DFT results

ωB97M-V//ωB97X-D3(BJ) predicts that the gas-phase dissociation GaMe2(NEtMe)⁻ → GaMe(NEtMe) + CH3⁻ (remark: not checked against measurements; the ion is at best metastable) has an E_diss at 0 K of 3.02 eV.
r2SCAN+rVV10 gives Y-doped, O-deficient Pca2_1 Hf0.5Zr0.5O2 with Y on 6.25% of cation sites and O vacancies on 1.56% (charge-compensating) plus 3.12% (uncompensated) of the O sites (fully relaxed, single Hf15Zr15Y2O61 SQS) (remark: not checked against measurements) a VRH bulk modulus of 205 GPa and an isotropic aggregate shear modulus, (G_V + G_R)/2 of 100 GPa.
PBE0-D3(BJ) gives gaseous InCl(NH2)2 a central-atom-to-ligand In-Cl distance of 2.336 Å, a central-atom-to-ligand In-N distance of 2.010 Å, a q(In) of the central atom, IAO of 1.12 e and a q_Bader(In), central atom of 1.61 e.
transition-state theory on RPBE//r2SCAN+rVV10 gives the etch step (*O)2SiF2 + H2S(g) → (*O)SiF2(SH) + *OH (H2S breaking the Si-O back bond) on α-quartz SiO2(0001) slab at a geminal hydroxyl coverage of 9.7 OH/nm² (1.44 nm² supercell) (remark: r2SCAN+rVV10 missed its lab check on barriers; a higher saddle may lie on the way) a log10(r/s⁻¹) for barrier crossing per vacant site from the gas at 1 Torr and 25 °C of -37.0, a log10(r/s⁻¹) for barrier crossing per vacant site from the gas at 1 Torr and 250 °C of -20.5, a log10(r/s⁻¹) for barrier crossing per vacant site from the gas at 1 Torr and 600 °C of -11.6 and a log₁₀[k(25 °C)/s⁻¹] for reaction from the adsorbed complex of -28.6.